Simulation summary

Q: What does ωB97X-D3(BJ) give for gaseous LaH3 (name: lanthanum trihydride)?
A: The La-H distance (center to ligand) is 2.128 Å and the H-La-H angle is 113 degrees.

Task: estimate the binary-encounter-Bethe (BEB) theory on Hartree-Fock orbitals with an ωB97M-V threshold result for gaseous GeCl3(OMe) (name: trichloro(methoxy)germane) (remark: not checked against measurements).
Answer: peak total electron-impact ionization cross section 15.3 Å² and electron energy at the peak of the ionization cross section 76 eV

Task: estimate the RPBE//rev-vdW-DF2 result for adsorbed CCHCHCHC on Si-terminated TaSi2(10-12) (remark: the same calculation in rev-vdW-DF2 missed its lab check).
Answer: formation energy (against CH4(g) and H2(g)) 7.10 eV

Q: What does PBE0-D3(BJ)/SMD//B3LYP-D4 give for wet-chemical oxidation of the Ge–Ge bond in the germanium model GeH(GeH3)F-GeH3 with aqueous H2O2 as the oxidant (multistep oxidation in 1 M etchant with 3 extra explicit solvent waters) (remark: this method missed its lab check; ωB97M-V's barriers for Ge and SiGe are far above those from measured etch rates)?
A: The Gibbs energy barrier at 25 °C (largest rise from the reactants or any minimum reached first) is 120.4 kJ/mol and the log10 of the Eyring rate per bond in s⁻¹ (25 °C, 1 mol/L of etchant) is -8.3.

Q: What does LAK on r2SCAN geometries give for an O atom (bonded to 3 Ga; 3.69 Å from the defect) (the lower in coupling of 2 such) at interstitial H (charge -1; as H on metal; nearest metals Ga at 1.5 Å, Ga at 2.9 Å, Ga at 2.9 Å, Ga at 3.0 Å and Ga at 3.3 Å) in Ga2O3 in the amorphous phase (remark: such values missed their lab check; a learned potential made the glass; usually not the lowest form at this charge)?
A: The quadrupole coupling C_Q of ¹⁷O is 4.59 MHz.

Q: What does r2SCAN on r2SCAN+rVV10 geometries give for an O atom (in CO; bonded to C, and to W of the surface) of reacted tricarbonyl(1,3-cyclohexadiene)ruthenium (split into C8H8O2Ru (on W) and CO (on W)) on bare W(110) (coverage 0.88 per nm²) (remark: other products may be lower)?
A: The Bader charge of O (ground state) is -1.17 e, the Bader charge of O (with the core hole, counting its charge) is -0.77 e and the adsorbate's gain of Bader electrons with the core hole (which overstates the charge transfer) is 0.89.

Q: What does B2GP-PLYP-D3(BJ)//ωB97X-D3(BJ) give for gaseous Ru(OAc)3 (name: tris(acetato)ruthenium) (remark: not checked against measurements)?
A: The vertical ionization energy is 8.22 eV, the adiabatic ionization energy is 7.96 eV, the vertical electron affinity is 1.51 eV, the adiabatic electron affinity is 1.80 eV and the anion vertical detachment energy is 2.13 eV.

Task: estimate the RPBE//rev-vdW-DF2 result for the surface reaction SiIN(CH3)2_ads → N(CH3)2_ads + SiI_ads on tetragonal WSi2(112), Si termination.
Answer: activation barrier from the adsorbed reactant 0.04 eV